Compound & Space group & System & measured & Theory & Result \\
\hline
As₄Mg₂SiSn & I4̄, No. 82 & (100)-plane biaxial strain: +2%, cell clamped out of plane & - & GLLB-SC & calculated minimum direct band gap 1.903 eV \\
TiSiO4 & Cmmm & - & - & WC & calculated minimum direct band gap 0.974 eV \\
stannite Cu2ZnGeS4 & I-42m & - & band gap 2.25 eV (stannite, 300 K, direct) & LDA (VWN) & calculated minimum direct band gap 0.370 eV \\
Al₂Mg₃P₄ & C2/c, No. 15 & at 3 GPa & - & HSE06 & calculated minimum direct band gap 2.110 eV; median of the optical transition energies 5.423 eV \\
SnAt2 & R-3m & - & - & HSE06 & calculated minimum direct band gap 1.536 eV \\
C₇H₇NO₃Se & P1̄, No. 2 & - & - & B3PW91 & calculated minimum direct band gap 3.366 eV \\
Sc3AuO6 & P-1 & - & - & HSEsol & calculated minimum direct band gap 3.575 eV \\
Al₆As₃In₂Sb₅ & P3m1, No. 156 & -0.5% (0001) biaxial strain & - & TASK & calculated minimum direct band gap 0.688 eV \\
C4Cl6Ge2O4Ru & P21/c & - & - & HSEsol & calculated minimum direct band gap 4.384 eV \\
Ba₃Br₂Ge & Immm, No. 71 & - & - & HSE06 & calculated minimum direct band gap 0.351 eV \\
BaCd₂Cs₂Se₄ & C2/m, No. 12 & - & - & r²SCAN & calculated minimum direct band gap 1.913 eV \\
carbon ditelluride (CTe₂) & Ibam, No. 72 & starting from the C2/c structure & - & rev-vdW-DF2 & calculated minimum direct band gap 0.241 eV \\